First-principles data

r2SCAN+rVV10 predicts that Ga<sub>5</sub>Rh<sub>5</sub>Sb [#156] has a crystallographic density D<sub>x</sub> of 9.97 g cm⁻³, an energy above the lowest-energy combination of other phases of 49 meV/atom, a cohesive energy E<sub>c</sub> of 4.92 eV/atom and a total DOS at the Fermi energy of 0.20 per eV per atom. DFT (r2SCAN) gives BeZnSi<sub>2</sub>N<sub>4</sub> [#82] an enthalpy of formation of -1.13 eV/atom. DFT (r2SCAN) predicts that the (01-12) HfBeN<sub>2</sub> surface [#166] has an ionisation energy of 5.04 eV. DFT (PBEsol) gives NbP<sub>2</sub> [#12] an enthalpy of formation of -0.80 eV/atom. DFT (r2SCAN) predicts that YBC<sub>5</sub> [#38] has a magnetic moment of 0.00 Bohr magnetons per atom. DFT (r2SCAN) predicts that Au<sub>12</sub>Re<sub>3</sub>WTa<sub>8</sub> [#123] has a crystallographic density D<sub>x</sub> of 18.47 g cm⁻³, an energy above the lowest-energy combination of other phases of 93 meV/atom, a cohesive energy E<sub>c</sub> of 5.74 eV/atom and a total DOS at the Fermi energy of 0.66 per eV per atom. HSEsol predicts that Ge3SiO8 [Immm] has a calculated smallest direct gap of 4.77 eV, a crystallographic density D<sub>x</sub> of 5.94 g cm⁻³ and an energy above the lowest-energy combination of other phases of 38 meV/atom. Boltzmann equation in r2SCAN+U+rVV10 predicts that beta-V<sub>2</sub>O<sub>5</sub> [#11] (temperature: 300) has an average lattice thermal conductivity at 300 K from the Boltzmann transport equation with r2SCAN+U of 6.86 W m-1 K-1, a phonon thermal conductivity at 300 K in the direction of poorest heat conduction, from r2SCAN+U with van der Waals interactions of 2.02 W m-1 K-1, a κ<sub>L</sub>,max/κ<sub>L</sub>,min at 300 K from the r²SCAN+U phonon BTE of 5.89, an avg. phonon Γ/ω (r2SCAN+U+vdW, 300 K) of 2.3 % and a coherence fraction κ<sub>C</sub>/κ<sub>L</sub> at 300 K (r2SCAN+U, BTE) of 7.34 %. Measurements on V2O5 (Pmmn) find a thermal conductivity of 4.4 W/(m K) (298 K). r2SCAN+rVV10 gives NbTe<sub>3</sub>Br [#15] (temperature: 300) a highest principal lattice thermal conductivity (LTC) at 300 K from an r2SCAN phonon BTE calculation of 5.19 W m-1 K-1, an average lattice thermal conductivity κ<sub>L</sub> at 300 K without isotope scattering (Boltzmann transport equation, r2SCAN) of 2.16 W m-1 K-1, a four-phonon scattering fraction for heat-carrying modes at 300 K from the Boltzmann transport equation with r2SCAN of 8.0 %, a phonon mean free path at 50% cumulative lattice thermal conductivity at 300 K (BTE, r2SCAN) of 33.3 nm, an a-axis lattice thermal conductivity at 300 K (r2SCAN, phonon BTE) of 1.58 W m-1 K-1 and a b-axis lattice thermal conductivity at 300 K from the Boltzmann transport equation with r2SCAN of 0.44 W m-1 K-1. DFT (r2SCAN) predicts that ZnBaOS [#186] has a magnetic moment of 0.00 Bohr magnetons per atom. DFT (r2SCAN) gives the (10-12) surface of YBeB [P-6m2] a surface energy σ of 1.67 J/m². DFT (PBEsol) gives ReDy<sub>6</sub>O<sub>12</sub> [#14] (remark: 4f moments left out; the magnetic order is undecided) a maximum local moment m<sub>max</sub> of 0.37 Bohr magnetons, a μ<sub>0M</sub> of 0.05 T and an energy by which FM order is favored over the best competing order of 0.0 meV per magnetic atom.